## LuSnSbO6 (P312)
r2SCAN+D3(BJ) results
formation energy: -2.38 eV/atom

## lithium arsenide (Li<sub>3</sub>As) (Fm-3m, no. 225)
GGA-PBEsol results
formation energy: -0.69 eV/atom
observed: Li3As (P63/mmc): formation enthalpy = -340 kJ/mol

## Cd2Zn2Se3Te (Pm)
LAK results
remark: doubtful: it includes the strain energy of another functional's geometry
formation energy: -0.77 eV/atom

## Mg<sub>2</sub>NbO<sub>3</sub> (C2/m, no. 12)
optB88-vdW results
remark: doubtful: it includes the strain energy of another functional's geometry
formation energy: -2.47 eV/atom

## CuNbO<sub>3</sub> (C2/m, no. 12)
MACE-MPA-0 (machine-learned potential) results
formation energy: -2.04 eV/atom

## HfO<sub>4</sub>Sn (Cmmm, no. 65)
HSE results
remark: doubtful: it includes the strain energy of another functional's geometry
formation energy: -2.73 eV/atom

## Li2GaRhO4 (P2/m)
HSE results
formation energy: -1.74 eV/atom

## AlRu<sub>7</sub> (Fm-3m, no. 225)
rMS-RPBEl results
formation energy: 0.02 eV/atom

## Mo4Pt3Rh (Cmm2)
PET-OMat-S (machine-learned potential) results
formation energy: -0.32 eV/atom

## KPb<sub>2</sub>RbS<sub>3</sub> (Cm, no. 8)
LDA results
formation energy: -0.84 eV/atom

## PbS<sub>4</sub>Zn<sub>3</sub> (P-43m, no. 215)
WC results
remark: doubtful: it includes the strain energy of another functional's geometry
formation energy: -0.58 eV/atom

## AuRh<sub>2</sub>Zn<sub>3</sub> (Cmmm, no. 65)
revTPSS results
remark: doubtful: it includes the strain energy of another functional's geometry
formation energy: -0.41 eV/atom

## ordered Zr<sub>2</sub>CTe<sub>0.5</sub>Se<sub>0.5</sub> (P-6m2, no. 187)
AM05 results
formation energy: -1.14 eV/atom

## AgAu (P-6m2, no. 187)
GGA-PBEsol results
formation energy: -0.03 eV/atom
observed: Ag0.5Au0.5 (alloy, Fm-3m): formation enthalpy = -0.95 kcal/mol (solid solution)

## Mg3CdZn4Te8 (P3m1)
HSE results
remark: doubtful: it includes the strain energy of another functional's geometry
formation energy: -0.75 eV/atom

## CuHg2GaTe4 (Cm)
MACE-MPA-0 (machine-learned potential) results
formation energy: -0.22 eV/atom